{"formula": "cobalt migration along a Σ5 [001](210) symmetric tilt grain boundary of bcc-Nb", "xc": "r²SCAN", "remark": "this method missed its lab check", "energy barrier for migration along [001] of the pair formed by Co on a Nb site and a Nb vacancy [eV]": 1.68, "energy barrier for migration along [1-20] of the pair formed by Co on a Nb site and a Nb vacancy [eV]": 2.09, "Co interstitial(cy) migration barrier along [001] [eV]": 1.22}